Calculated properties

MnAu2Al in Pmmm (on the lattice of MnAu2Ga) was studied in r²SCAN, where its average DOS within approximately ±0.4 eV of the Fermi level equals 0.376 states/eV per atom and its largest on-site spin moment equals 4.099 Bohr magnetons.